{"formula": "La2Pd4Zn5", "sg": "Fmmm", "case": "(130) slab", "xc": "RPBE", "workfunction [eV]": 3.31}
{"formula": "BiScS2", "sg": "P21/m", "case": "(100) slab", "xc": "DFT-r2SCAN", "workfunction [eV]": 4.47}
{"formula": "InHf4N3", "sg": "P63/mmc", "case": "(10-12) slab", "xc": "DFT-r2SCAN", "workfunction [eV]": 3.25}
{"formula": "Ta2V3Si3", "sg": "I4cm", "case": "(310) surface", "xc": "DFT-r2SCAN", "workfunction [eV]": 4.25}
{"formula": "CuTlAs", "sg": "P4/nmm", "case": "(001) slab", "xc": "r2SCAN+rVV10", "workfunction [eV]": 3.51}
{"formula": "Lu2CoAl3", "sg": "P63/mmc", "case": "(21-30) slab", "xc": "DFT-r2SCAN", "workfunction [eV]": 3.63}
{"formula": "Ca3CuAg", "sg": "Pmc21", "case": "(100) slab", "xc": "r2SCAN+rVV10", "workfunction [eV]": 2.73}
{"formula": "Hf3Te4", "sg": "C2/m", "case": "(101) slab", "xc": "DFT-r2SCAN", "workfunction [eV]": 3.91}
{"formula": "MgAlSi", "sg": "Pnma", "case": "(210) slab", "xc": "DFT-PBEsol", "workfunction [eV]": 4.16}
{"formula": "L12 Pt3Sn", "case": "(211) slab", "xc": "DFT-r2SCAN", "workfunction [eV]": 5.00}
{"formula": "NbW", "sg": "Cmmm", "case": "(010) slab", "xc": "r2SCAN+rVV10", "workfunction [eV]": 4.78}
{"formula": "Nb3Mo", "sg": "P4/mmm", "case": "(102) slab", "xc": "DFT-r2SCAN", "workfunction [eV]": 4.55}